First-principles data

SnGe4SiN8 [R3m] was studied in PBEsol, where its volume equals 10 Å³ per atom.
chalcopyrite MgSiAs2 [I-42d] (at 2 GPa) was studied in PBEsol (remark: doubtful), where its mean electronic relative permittivity equals 10.15 and its long-wavelength refractive index (mean over directions) equals 3.186.
Sn2Ge3SiN8 [R3m] was studied in PET-OMat-S (machine-learned potential), where its formation energy equals 0.0 eV per atom.
Be4Te3O [Amm2] was studied in TM (remark: doubtful: the cell and its end members may not have kept one structure), where its energy of mixing from BeO and BeTe in the P42/mnm structure equals 384.3 meV/atom.
LaRu2GeP [I4mm] (+1% biaxial strain in the (001) plane) was studied in r2SCAN (remark: without LO-TO splitting), where its highest zone-center phonon frequency equals 344 cm⁻¹.
tetragonal germanium dioxide (-2% uniaxial strain parallel to [110]) was studied in r2SCAN, where its energy relative to the unstrained cell equals 5.622 meV/atom and its uniaxial stress, positive in tension equals -9.913 GPa.
Within PBEsol, PdSnTe [F-43m] is found to have a lowest optical phonon at the zone centre (negative if imaginary) of 109.7 cm⁻¹.
Li2GeMoN4 [I-4] was studied in HSE06, where its lowest optical phonon at the zone centre (negative if imaginary) equals 249.0 cm⁻¹.
Within MACE-MPA-0 (machine-learned potential), V5Os [Cmmm] is found to have a formation energy of -0.3 eV per atom.
Within r2SCAN, Hf2ZrNi [P4/mmm] is found to have a density of states within about 0.2 eV of the Fermi level of 0.869 states/eV per atom, a mean Fermi velocity of 3.181 10⁵ m/s, a Drude plasma energy (mean over directions) of 4.036 eV, a Drude plasma energy (in the basal plane) of 4.135 eV, a Drude plasma energy (along c) of 3.831 eV and a resistivity times mean free path, ρλ (mean over directions) of 12.01 10⁻¹⁶ Ω m².
Within MS-PBEl, Hf4AuZnN2 [P-6m2] is found to have a formation energy of -1.0 eV per atom.
Within r2SCAN, ordered Sr0.5Ca0.5Sb2 [P-1] (+1% (001) biaxial strain) is found to have a lattice constant a of 6.526 Å, a lattice constant b of 6.543 Å, a lattice constant c of 9.239 Å, a density of 5.412 g/cm³, a mean distance to the nearest neighbour of 3.059 Å and a shortest distance from Ca to its first shell of neighbours of 3.327 Å.
Within PBEsol, Ni9In2Sb [P-3m1] is found to have a bulk modulus of 185 GPa.
SnSi3 [Cm] (+3% biaxial strain in the (001) plane) was studied in HSE06, where its volume equals 24 Å³ per atom.
Within r2SCAN, Heusler Co2MnGa (+1.5% uniaxial strain parallel to [111]) is found to have a lowest optical phonon at the zone centre (negative if imaginary) of 215.2 cm⁻¹.
CdHgZn2Se4 [P3m1] (at p = 6 GPa) was studied in r2SCAN, where its volume equals 24 Å³ per atom.